Compound, Space group, Functional, Result
C16H12HgN6O4, P-1, r2SCAN+rVV10, shortest C–H bond length 1.08 angstrom; shortest O–N bond length 1.24 angstrom; shortest C–N bond length 1.31 angstrom; shortest Hg–N bond length 2.38 angstrom
I7Sb3Te, P3m1, r2SCAN+rVV10, shortest Sb–Te bond length 2.96 angstrom; shortest Sb–I bond length 3.03 angstrom
Ag2Cu2La, I4/mmm, r2SCAN, NN Cu–Cu separation 2.40 angstrom; shortest Cu–Ag bond length 2.65 angstrom; shortest La–Cu bond length 3.13 angstrom
β-NaFeO2-type FeLiO2, -, r2SCAN+U, shortest Fe–O bond length 1.87 angstrom; shortest Li–O bond length 1.97 angstrom
CrF4In2, I4/mmm, r2SCAN+U, shortest Cr–F bond length 1.95 angstrom; shortest In–F bond length 2.91 angstrom
Au3BaH6K, R3, r2SCAN, shortest Au–H bond length 1.64 angstrom; shortest Ba–H bond length 2.74 angstrom; shortest K–H bond length 2.82 angstrom
CuLa2Pd3Zn4, P-4m2, r2SCAN, shortest Cu–Zn bond length 2.49 angstrom; shortest Pd–Zn bond length 2.49 angstrom; shortest La–Pd bond length 3.28 angstrom
Mg3Mn2Y4, P2/m, r2SCAN, NN Mn–Mn separation 2.71 angstrom; shortest Mg–Mn bond length 2.97 angstrom; shortest Y–Mn bond length 2.99 angstrom; NN Mg–Mg separation 3.13 angstrom
Co5Rh, C2/m, r2SCAN, NN Co–Co separation 2.36 angstrom; shortest Co–Rh bond length 2.53 angstrom
RhZnZr2, P4/mmm, r2SCAN, shortest Zr–Rh bond length 2.86 angstrom; shortest Zr–Zn bond length 2.86 angstrom
Al2Ca3Pd2, Pbcm, r2SCAN, shortest Pd–Al bond length 2.56 angstrom; shortest Ca–Pd bond length 3.00 angstrom; shortest Ca–Al bond length 3.05 angstrom
MnO8P2W, P2_1/m, r2SCAN+U, shortest P–O bond length 1.49 angstrom; shortest W–O bond length 2.01 angstrom; shortest Mn–O bond length 2.03 angstrom
Au8CuIn2, Immm, r2SCAN, shortest Cu–Au bond length 2.76 angstrom; NN Au–Au separation 2.82 angstrom; shortest Au–In bond length 2.83 angstrom
Ag2SeTe3Y2, Cm, r2SCAN+rVV10, shortest Ag–Te bond length 2.83 angstrom; shortest Y–Se bond length 2.83 angstrom
AgAuPd, C2, r2SCAN, shortest Ag–Au bond length 2.84 angstrom; shortest Pd–Au bond length 2.84 angstrom
CuHf6Te2, P-62m, r2SCAN, shortest Hf–Cu bond length 2.61 angstrom; shortest Hf–Te bond length 2.94 angstrom